Computed values

formula; space group; system; lab value; functional; remark; result
MgLaAg2; R-3m, rhombohedral; -; -; hybrid DFT (HSE06); -; lowest Γ-point phonon frequency excluding acoustic modes (imaginary reported as negative) 83.44 cm-1
Cd5SnS4Se2; P-3m1, trigonal; lattice parameters set to Pb5SnS4Se2 values; -; DFT (PBEsol); -; lowest Γ-point phonon frequency excluding acoustic modes (imaginary reported as negative) -114.7 cm-1
Ba4PBiO; I4mm, tetragonal; -; -; DFT (PBEsol); -; lowest Γ-point phonon frequency excluding acoustic modes (imaginary reported as negative) 25.19 cm-1
ScHf2N3; P-3m1, trigonal; -; -; hybrid DFT (HSE06); -; lowest Γ-point phonon frequency excluding acoustic modes (imaginary reported as negative) 109.6 cm-1
Hf2Mo; Cmcm, orthorhombic; -; -; DFT (PBEsol); -; lowest Γ-point phonon frequency excluding acoustic modes (imaginary reported as negative) 71.07 cm-1
Cs2HgSe; Fm-3m, cubic; -; -; DFT (r2SCAN); -; lowest Γ-point phonon frequency excluding acoustic modes (imaginary reported as negative) 39.71 cm-1
Hf2PbN; P63/mmc, hexagonal; -; -; SevenNet-0 (machine-learned potential); -; lowest Γ-point phonon frequency excluding acoustic modes (imaginary reported as negative) 28.37 cm-1
Ba2SeH2; P-3m1, trigonal; pressure: 4 GPa; -; DFT (PBEsol); -; "lowest Γ-point phonon frequency excluding acoustic modes (imaginary reported as negative) 80.45 cm-1; average ε_∞ 4.958; polarization-averaged long-wavelength refractive index 2.227; signed birefringence (n_ε − n_ω) -0.008"
HfTi2Re; Immm, orthorhombic; -; -; DFT (PBEsol); -; lowest Γ-point phonon frequency excluding acoustic modes (imaginary reported as negative) 111.7 cm-1
Ti4InO2S; P-6m2; -; -; SevenNet-l3i5 (machine-learned potential); -; lowest Γ-point phonon frequency excluding acoustic modes (imaginary reported as negative) 60.00 cm-1
Ti2IrAl3; R-3m; -; -; DFT (r2SCAN); -; lowest Γ-point phonon frequency excluding acoustic modes (imaginary reported as negative) 100.8 cm-1
gamma-Y2Si2O7; P21/c; -; Y2Si2O7 (phase not stated): refractive index 1.731 (at 589 nm, least principal value); DFT (r2SCAN); -; "lowest Γ-point phonon frequency excluding acoustic modes (imaginary reported as negative) 67.88 cm-1; average ε_∞ 3.088; polarization-averaged long-wavelength refractive index 1.757"
ordered CdPbP1.5Sb0.5; C2, monoclinic; -; -; DFT (PBEsol); -; lowest Γ-point phonon frequency excluding acoustic modes (imaginary reported as negative) 38.71 cm-1
ordered CdSnAs0.5Sb1.5; C2, monoclinic; -1.5% uniaxial strain parallel to [100]; -; DFT (PBEsol); -; lowest Γ-point phonon frequency excluding acoustic modes (imaginary reported as negative) 30.67 cm-1
MgTa2S6; Imm2, orthorhombic; -; -; DFT (r2SCAN); -; lowest Γ-point phonon frequency excluding acoustic modes (imaginary reported as negative) -63.70 cm-1
RbAg3Te2; P-3m1, trigonal; -; -; WC; doubtful: it relaxed to a cell whose proportions differ from the given one's by over 8%; lowest Γ-point phonon frequency excluding acoustic modes (imaginary reported as negative) 37.35 cm-1